At the r2SCAN+rVV10 level, ZnCd4Te5 in R3m, no. 160 shows a magnetic moment per atom of 0.00 Bohr magnetons per atom. According to r2SCAN, FeW3B3 in Cmcm, no. 63 has a magnetic moment per atom of 0.23 Bohr magnetons per atom. At the r2SCAN level, Sn2Mn6B in Fm-3m, no. 225 shows a magnetic moment per atom of 0.00 Bohr magnetons per atom. At the r2SCAN level, Zn2Ni3Tm6 in I4/mmm, no. 139 (remark: 4f moments left out; the magnetic order is undecided) shows a magnetic moment per atom of 0.04 Bohr magnetons per atom. According to r2SCAN, Ca2SiS4 in Fd-3m has a magnetic moment per atom of 0.00 Bohr magnetons per atom. At the r2SCAN+rVV10 level, Mg27Te17Se6S4 in F-43m, no. 216 shows a magnetic moment per atom of 0.00 Bohr magnetons per atom. At the PBEsol level, TiO2 in I4/m, no. 87 shows a magnetic moment per atom of 0.00 Bohr magnetons per atom. According to r2SCAN, Bi4YTm3 in Pm-3m, no. 221 (remark: 4f moments left out) has a magnetic moment per atom of 0.00 Bohr magnetons per atom. According to r2SCAN, AuPdMo4 in P2/m, no. 10 has a magnetic moment per atom of 0.00 Bohr magnetons per atom. At the r2SCAN+rVV10 level, CaLi2O2 in P63/mmc, no. 194 shows a magnetic moment per atom of 0.00 Bohr magnetons per atom. At the HSE06 level, Al2GeO5 in Cc, no. 9 shows a magnetic moment per atom of 0.00 Bohr magnetons per atom. According to r2SCAN, Co3N in P6322, no. 182 has a magnetic moment per atom of 0.00 Bohr magnetons per atom. According to r2SCAN, CaSr8BaSi4Se8 in P21/m, no. 11 has a magnetic moment per atom of 0.00 Bohr magnetons per atom. At the r2SCAN level, TaTi3O3N in Amm2, no. 38 shows a magnetic moment per atom of 0.00 Bohr magnetons per atom. At the r2SCAN+rVV10 level, Re2HfN6 in C2/m, no. 12 shows a magnetic moment per atom of 0.00 Bohr magnetons per atom. According to r2SCAN, ZrHf2Pb2N3 in I4/mmm, no. 139 has a magnetic moment per atom of 0.00 Bohr magnetons per atom.